SiO<sub>2</sub>(101) (α-cristobalite, 4.9 single silanols/nm²), band of the rock of CH3 bonded to Ga (the higher in wavenumber of 2 such; 2 modes per cell) at the reacting site after the step Hf-O-H* + GaMe3 → Hf-O-GaMe2* + CH4 (earlier: HfCl4 binds at O-H and loses Cl as HCl, then H2O replaces the grafted group's Cl with OH, releasing HCl (three times)), 1.6 nm² cell by rev-vdW-DF2 (remark: not checked against measurements; the product may have lower forms) => I<sub>IR</sub> per cell (E ⊥ surface) 29 km/mol